Simulation summary

## NaAg3O2 in Ibam, (010) surface, ending in half a plane of Ag over O
r²SCAN results
surface energy: 0.74 J/m²

## Eu2Os3B5 in C2, (100) surface, ending in Eu over B
r²SCAN results
surface energy: 1.50 J/m²

## ordered Mg0.8Cd0.2S in I-4m2, N_S center, Wyckoff position 4f (0, 0.5, 0.65), growth conditions most favorable for the defect
r2SCAN with HSE06 band edges results
remark: further charges may be stable
formation energy with Fermi level in mid gap: 2.49 eV

## (001)-oriented Gd2ZrO5 surface in Cmcm, outermost layer Gd, subsurface O, from the bulk band edges
r²SCAN results
ionization potential: 4.14 eV

## LaSb3Te6 in P2_1/m, Sb_i center
r2SCAN+rVV10 with HSE06 band edges results
remark: further charges may be stable
zero phonon line (electron capture at charge +3): 0.51 eV
relaxation energy (electron capture at charge +3): 0.33 eV

## CuGa2AsSe2 in I-4m2, F_Se center, at the chemical potential limit most favorable to the defect
r2SCAN with HSE06 band edges results
formation energy with Fermi level in mid gap: 1.69 eV

## Fe5Si3 in Im-3m, (211) surface, ending in Fe2Si2 over Fe3Si and, on the other side, ending in Fe3Si over Fe2Si2
r²SCAN results
mean surface energy: 2.24 J/m²
mean tensile surface stress averaged over directions: 1.5 N/m

## AgCd2AlTe4 in I-42m, Cd_Ag center, at the chemical potential limit most favorable to the defect
r2SCAN+rVV10 with HSE06 band edges results
formation energy with Fermi level at valence band top (charge +1): -0.59 eV
formation energy with Fermi level at valence band top (charge 0): 1.22 eV
formation energy with Fermi level at valence band top (charge -1): 3.51 eV

## (11-1)-oriented C10H8O6Zn surface in C2/c, outermost layer O (out of CO), subsurface half a layer of H, half a layer of H, H, H, C (out of CO) and C
r2SCAN+rVV10 results
outer atoms move out from slab middle (O): -0.47 Å

## ordered TiPtSn0.5Si0.5 in Pm, Ga_Si center, 1a (0.25, 0, 0.24)
r2SCAN with HSE06 band edges results
transition level above valence band (0/-1): 0.03 eV
transition level below conduction band (0/-1): 1.41 eV

## (0001)-oriented MgSiTeO6 surface in P-31c, outermost layer half a layer of Mg, subsurface 3 O
r²SCAN results
outer atoms move out from slab middle (Mg): -0.69 Å

## ordered Mg0.25Zn0.75S in P-43m, V_Mg center
r2SCAN with HSE06 band edges results
remark: further charges may be stable
unpaired electrons (charge +3): 1
unpaired electrons (charge +2): 0.00
unpaired electrons (charge 0): 0.00
unpaired electrons (charge -1): 1
unpaired electrons (charge -2): 0.00

## Mn3PdO8 in R-3m
HSE06 results
calculated layer band gap: 3.41 eV

## ZnSn0.25Ge0.75As2 in I-42d, random alloy
HSE06 results
calculated band gap: 0.98 eV

## NiAs-type NbS in P63/mmc, (10-11) surface, ending in half a plane of Nb over S
r²SCAN results
tensile surface stress averaged over directions: 0.0 N/m

## LiNbCl6 (lithium hexachloroniobate) in R-3, Dy_Li center, at the chemical potential limit most favorable to the defect
r2SCAN+rVV10 with HSE06 band edges results
remark: further charges may be stable; The perfect crystal gains by a distortion that a defect or a carrier set off in another calculation, so it is probably unstable at 0 K, and these numbers are for the undistorted form
formation energy with Fermi level at valence band top (charge +2): -4.66 eV
formation energy with Fermi level at valence band top (charge +1): -2.20 eV

## Cr0.75Ti0.25Rh3 in Pm-3m, statistically disordered mixed crystal
r²SCAN results
mixing energy: 11.9 meV/atom
interaction parameter: 0.254 eV per shared site
density: 10.91 g/cm³
volume above Vegard's law: 0.3 %

## NaY(BH4)4 (sodium yttrium borohydride) in C222_1, (110) slab, outermost layer Na, subsurface 3 H
r²SCAN results
outer atoms move out from slab middle (Na): -0.88 Å

## (010)-oriented CrSb(PO4)2 surface in P2_1/m, outermost layer 2 O, subsurface CrSbP2O4, from the bulk band edges
HSE06 results
electron affinity: 4.19 eV

## TiNb3O6 in R-3, N_O center, 18f site at (0.03, 0.21, 0.67), most favorable growth conditions for the defect
r2SCAN with HSE06 band edges results
formation energy with Fermi level at valence band top (charge 0): 1.44 eV
formation energy with Fermi level at valence band top (charge -1): 1.55 eV

## Ge1.5Si0.5ON2 in Cmc2_1, statistically disordered mixed crystal
HSE06 results
calculated band gap: 4.88 eV

## (100)-oriented PrOs4B4 surface in P4_2/n, outermost layer half a layer of Pr, subsurface Os
r²SCAN results
work function: 3.49 eV

## Dy2ZnS4 in Pnma, Dy_i center, at the chemical potential limit most favorable to the defect
r2SCAN with HSE06 band edges results
remark: further charges may be stable
formation energy with Fermi level in mid gap: 0.53 eV

## ordered ZnTe0.5S0.5 in Cm, Cr_Zn center, 2a site at x = 0, y = 0, z = 0, growth conditions giving the lowest defect formation energy
r2SCAN with HSE06 band edges results
formation energy with Fermi level in mid gap: 0.82 eV